Computed values

[HISS] Hf2S4Te2V, free-standing 2D crystal: max. atomic spin moment ms = 1.832 μ_B
[GGA-PBEsol] monoclinic Hf5Ni [P2/m]: volume per atom = 19.5 A^3/atom
[r²SCAN] tetragonal ordered PdIn0.5Ga0.5 (110) [P4/mmm], 6.5 Å thick layer: E_surf = 0.97 J m-2
[r²SCAN] Cl6Cu2Te, neutral Te vacancy in a sheet, 36 atoms per supercell: total spin magnetic moment of the cell = 4 μ_B, max. atomic spin moment ms = 0.415 μ_B
[r2SCAN+rVV10] TaMnFe2Co4As4 [Pm]: total magnetic moment per atom = 0.99 μB per atom
[r²SCAN] orthorhombic CoCuNiTi [Pmmm], Au-for-Ni substitution, 1 of 8 replaced: a-axis length = 3.365 angstrom, b-axis length = 3.646 angstrom, cell parameter along the c axis = 3.856 angstrom, ⟨dNN⟩ (dopant site, 12-fold coordination) = 2.632 angstrom, volume change per atom = 2.178 %
[r²SCAN] Ni5AuIn2 [I4/mmm]: total magnetic moment per atom = 0.11 μB per atom
[optB88-vdW] CaSc4Ni5 [P4/mmm]: DOS near EF (about ±0.2 eV) = 0.619 states/eV per atom
[BEEF-vdW] Cs2RhF4Cl2 [I4/mmm]: total magnetic moment per atom = 0.11 μB per atom
[r²SCAN] rhombohedral V9W4 [R-3m], neutral vanadium vacancy (6-fold site), 52 atoms per supercell: mean radial shift ⟨Δr⟩ of the defect's first neighbours (negative if inward) = -0.205 angstrom, maximum atomic displacement in the host lattice = 0.233 angstrom
[OFR2] monoclinic Pt5Rh2 (001) [C2/m], 18.2 Å thick layer (remark: doubtful: it includes the strain energy of another functional's geometry): E_surf = 2.32 J m-2
[GGA-PBEsol] cubic TeTi3 [Pm-3n], neutral B interstitial, supercell size: 32 atoms, chemical potential limit: Ti-rich: formation enthalpy = 1.82 eV